Computed values

Calculations on tetragonal SrRhPdSnSb (No. 129) with r2SCAN meta-GGA yield a calculated density of 7.94 g/cm^3.

Calculations on monoclinic Mn13Cr3O32 (No. 12) with r2SCAN+U yield an electron effective mass for density of states calculations of 5.0 m_e, an effective density of states for electrons at T = 300 K of 2.8e+20 cm⁻³, an E(next same-spin CB) − E(lowest CB) of 0.02 eV, a separation between E_c↑ and E_c↓ of 1.27 eV, a hole effective mass m_h* of 6.1 m_e and a valence band DOS mass of 4.1 m_e.

Calculations on BaZn2F7 (P21/c) with r2SCAN meta-GGA yield a n(Ba 5p) per atom summed over filled states of 6.0, a centroid of the occupied Ba 5p PDOS (E_F = 0) of -9.10 eV, a n(Zn 3d) per atom summed over filled states of 9.8, a centroid of the occupied Zn 3d PDOS (E_F = 0) of -3.98 eV, a n(F 2p) per atom summed over filled states of 5.7 and a centroid of the occupied F 2p PDOS (E_F = 0) of -2.27 eV.

With r2SCAN meta-GGA, we obtain for Ba2PdZn4Ge3 (P-4m2) an interband ε_2 at 3 eV of 17 and an interband ε_2 at 5 eV of 7.1.

With r2SCAN meta-GGA, we obtain for orthorhombic Zr2NiRh (No. 38) an interband ε_2 at 3 eV of 18 and an interband ε_2 at 5 eV of 11.

With r2SCAN meta-GGA, we obtain for La2AgAuSn2 (P3m1) a DOS at E_F with SOC of 0.09 per eV per atom.

Calculations on tetragonal Ba4TiSb4 (No. 137) with r2SCAN+rVV10 shifted to the HSE06 gap yield a static refractive index n(0) of 3.13, a high-frequency dielectric constant of 9.78, a real part of the complex refractive index at 589 nm of 3.15, a static electronic birefringence of 0.140, a birefringence value (Δn) at λ = 589 nm of 0.309 and an absorption threshold for vertical transitions at α = 1 μm⁻¹ of 1.14 eV.

Calculations on Sc2Mg3 (P4/mmm) with r2SCAN meta-GGA yield a V/N of 23.1 Å³ per atom.

With r2SCAN+rVV10, we obtain for orthorhombic ZrSeI (No. 59) a n(Zr 4d) per atom summed over filled states of 3.0, a n(Se 4p) per atom summed over filled states of 4.5, a centroid of the occupied Se 4p PDOS (E_F = 0) of -4.32 eV, a n(I 5p) per atom summed over filled states of 5.2 and a centroid of the occupied I 5p PDOS (E_F = 0) of -3.33 eV.

With r2SCAN+U, we obtain for ZnNiFe4O8 (R3m) a total magnetic moment per atom of 1.29 Bohr magnetons per atom. Experiment gives Zn0.5Ni0.5Fe2O4 (alloy, spinel, Fd-3m) a saturation moment per atom of 0.714 μB (low temperature).

With r2SCAN meta-GGA, we obtain for AlGe (Cm) an interband ε_2 at 0.5 eV of 4.5, an interband ε_2 at 0.75 eV of 11, an interband ε_2 at 1 eV of 8.3, an interband ε_2 at 1.25 eV of 6.4, an interband ε_2 at 1.5 eV of 6.6 and an interband ε_2 at 2 eV of 11.

Calculations on MgV6O15 (Cm) with r2SCAN+U (remark: metallic, and in good metals electrons carry most of the heat) yield a B/G ratio of 1.82, a longitudinal sound velocity of 6.10 km s⁻¹, a transverse speed of sound of 3.43 km s⁻¹, an average sound velocity of 3.82 km s⁻¹, a characteristic Debye temperature Θ of 494 K and a minimum lattice contribution to the thermal conductivity of 1.4 W/mK.